First-principles data

TASK predicts that an As vacancy near the interface of Al2O3 on As-terminated In0.5Ga0.5As(001) (1.1 Å into the In0.5Ga0.5As from interface 1, the upper As-terminated (001) face of In0.5Ga0.5As against Al2O3, at a site bonded to 1 Al + 1 Ga + 1 In) (remark: one site in one model; one charge is only metastable; not converged with the cell's size; the same calculation in HSE06 missed its lab check) has a (+3/+1) charge transition level above the VBM of In<sub>0.5</sub>Ga<sub>0.5</sub>As of -0.18 eV and a (+2/+1) charge transition level above the VBM of In<sub>0.5</sub>Ga<sub>0.5</sub>As of -0.61 eV.